Computed values

* wurtzite AlN (space group P63mc), Os on Al's site, charge +2, spin 1/2, about Cs symmetry, nucleus: N with 1 Os at 1.94 Å and 3 Al at 1.94 to 1.95 Å, 1.94 Å from the atom with the most spin: HSE06 ¹⁴N A-tensor eigenvalue of smallest magnitude -1.76 MHz, intermediate-magnitude principal value of the ¹⁴N hyperfine tensor 2.56 MHz, ¹⁴N hyperfine A-tensor eigenvalue with the largest absolute value -2.85 MHz, core-polarization correction to the ¹⁴N Fermi-contact hyperfine coupling -0.56 MHz
* GaN, V_Ga–Sc_Ga center, charge -1, spin 1, about Cs symmetry, nucleus: N with 3 Ga at 1.92 to 1.93 Å, with the most spin, mean of 2 alike: HSE06 ¹⁴N A-tensor eigenvalue of smallest magnitude -0.46 MHz, intermediate-magnitude principal value of the ¹⁴N hyperfine tensor -0.62 MHz, ¹⁴N hyperfine A-tensor eigenvalue with the largest absolute value 57.2 MHz, core-polarization correction to the ¹⁴N Fermi-contact hyperfine coupling -19.6 MHz
* h-BN (space group P63/mmc), Mg on B's site next to Mg on B's site, at the measured lattice, charge -1, spin 1/2, about C1 symmetry, nucleus: N with 2 B at 1.40 to 1.41 Å and 1 Mg at 1.97 Å, 2.66 Å from the atom with the most spin: HSE06 (remark: this charge is never the stable one) ¹⁴N A-tensor eigenvalue of smallest magnitude 12.8 MHz, intermediate-magnitude principal value of the ¹⁴N hyperfine tensor 13.0 MHz, ¹⁴N hyperfine A-tensor eigenvalue with the largest absolute value 25.0 MHz, core-polarization correction to the ¹⁴N Fermi-contact hyperfine coupling -3.64 MHz